Calculated properties

r2SCAN+U gives Mg6CoO8 (space group Fm-3m) a bulk-to-shear modulus ratio of 1.35, a longitudinal sound velocity of 8.95 km s⁻¹, a transverse sound velocity of 5.46 km s⁻¹, an average elastic wave velocity vm of 6.03 km s⁻¹, a Debye temperature TD of 843 K and a minimum lattice thermal conductivity κ_min of 2.4 W/m·K.
r2SCAN gives IrPdZnGa (space group P4mm) (remark: metallic, and in good metals electrons carry most of the heat) a bulk-to-shear modulus ratio of 3.06, a longitudinal sound velocity of 4.68 km s⁻¹, a transverse sound velocity of 2.23 km s⁻¹, an average elastic wave velocity vm of 2.51 km s⁻¹, a Debye temperature TD of 311 K and a minimum lattice thermal conductivity κ_min of 0.88 W/m·K.
r2SCAN predicts that BaNd2Mo4O16 (space group C2/c) has a bulk-to-shear modulus ratio of 1.82, a longitudinal sound velocity of 4.11 km s⁻¹, a transverse sound velocity of 2.32 km s⁻¹, an average elastic wave velocity vm of 2.58 km s⁻¹, a Debye temperature TD of 315 K and a minimum lattice thermal conductivity κ_min of 0.82 W/m·K.
r2SCAN gives barium vanadium sulfide (BaVS3) (space group Cc) a bulk-to-shear modulus ratio of 1.86, a longitudinal sound velocity of 3.95 km s⁻¹, a transverse sound velocity of 2.21 km s⁻¹, an average elastic wave velocity vm of 2.46 km s⁻¹, a Debye temperature TD of 255 K and a minimum lattice thermal conductivity κ_min of 0.56 W/m·K.
r2SCAN gives La3Zn4Si2 (space group C2/m) (remark: metallic, and in good metals electrons carry most of the heat) a bulk-to-shear modulus ratio of 1.77, a longitudinal sound velocity of 4.58 km s⁻¹, a transverse sound velocity of 2.60 km s⁻¹, an average elastic wave velocity vm of 2.89 km s⁻¹, a Debye temperature TD of 303 K and a minimum lattice thermal conductivity κ_min of 0.68 W/m·K.
r2SCAN predicts that Mg6PdZn (space group I4/mmm) (remark: metallic, and in good metals electrons carry most of the heat) has a bulk-to-shear modulus ratio of 1.94, a longitudinal sound velocity of 5.02 km s⁻¹, a transverse sound velocity of 2.78 km s⁻¹, an average elastic wave velocity vm of 3.09 km s⁻¹, a Debye temperature TD of 343 K and a minimum lattice thermal conductivity κ_min of 0.82 W/m·K.
r2SCAN gives Mg2Pd9Au (space group P4/mmm) (remark: metallic, and in good metals electrons carry most of the heat) a bulk-to-shear modulus ratio of 3.34, a longitudinal sound velocity of 4.46 km s⁻¹, a transverse sound velocity of 2.06 km s⁻¹, an average elastic wave velocity vm of 2.32 km s⁻¹, a Debye temperature TD of 279 K and a minimum lattice thermal conductivity κ_min of 0.78 W/m·K.
r2SCAN gives YHfRh2 (space group P4/mmm) (remark: metallic, and in good metals electrons carry most of the heat) a bulk-to-shear modulus ratio of 3.56, a longitudinal sound velocity of 4.34 km s⁻¹, a transverse sound velocity of 1.96 km s⁻¹, an average elastic wave velocity vm of 2.21 km s⁻¹, a Debye temperature TD of 249 K and a minimum lattice thermal conductivity κ_min of 0.65 W/m·K.
r2SCAN gives Sc2Mg2Cu2AuZn (space group P-4m2) (remark: metallic, and in good metals electrons carry most of the heat) a bulk-to-shear modulus ratio of 2.10, a longitudinal sound velocity of 4.71 km s⁻¹, a transverse sound velocity of 2.54 km s⁻¹, an average elastic wave velocity vm of 2.84 km s⁻¹, a Debye temperature TD of 329 K and a minimum lattice thermal conductivity κ_min of 0.83 W/m·K.
r2SCAN predicts that Pd3TlH (space group Pm-3m) (remark: metallic, and in good metals electrons carry most of the heat) has a bulk-to-shear modulus ratio of 2.98, a longitudinal sound velocity of 4.14 km s⁻¹, a transverse sound velocity of 2.00 km s⁻¹, an average elastic wave velocity vm of 2.24 km s⁻¹, a Debye temperature TD of 279 K and a minimum lattice thermal conductivity κ_min of 0.79 W/m·K.
r2SCAN+rVV10 predicts that Y6SiTe3S2 (space group C2/m) (remark: metallic, and in good metals electrons carry most of the heat) has a bulk-to-shear modulus ratio of 1.60, a longitudinal sound velocity of 5.05 km s⁻¹, a transverse sound velocity of 2.95 km s⁻¹, an average elastic wave velocity vm of 3.27 km s⁻¹, a Debye temperature TD of 331 K and a minimum lattice thermal conductivity κ_min of 0.70 W/m·K.
r2SCAN+rVV10 predicts that Sc5GeTe5 (space group C2/m) (remark: metallic, and in good metals electrons carry most of the heat) has a bulk-to-shear modulus ratio of 1.49, a longitudinal sound velocity of 4.60 km s⁻¹, a transverse sound velocity of 2.73 km s⁻¹, an average elastic wave velocity vm of 3.03 km s⁻¹, a Debye temperature TD of 303 K and a minimum lattice thermal conductivity κ_min of 0.63 W/m·K.